formula	symmetry	functional	wavenumber of the lowest-lying optical phonon at the Brillouin zone centre (negative if imaginary) [cm^-1]
rhombohedral Al₄ScCuO₈	#160	HSEsol	108.0